{"formula": "BaMnPtO₆", "sg": "P312", "case": "(112̄0) face, d_slab = 10.2 Å", "xc": "r²SCAN", "γ_surf [J/m^2]": 0.9}
{"formula": "Mg₄Bi₂N", "sg": "I4/mmm", "case": "(100) face, d_slab = 10.9 Å", "xc": "r²SCAN", "γ_surf [J/m^2]": 0.7}
{"formula": "Zr₂O", "sg": "P3̄m1", "case": "(112̄0) face, d_slab = 6.5 Å", "xc": "r2SCAN+rVV10", "γ_surf [J/m^2]": 2.2}
{"formula": "Ta₂Mo", "sg": "C2/m", "case": "(100) face, d_slab = 4.0 Å", "xc": "r²SCAN", "γ_surf [J/m^2]": 3.1}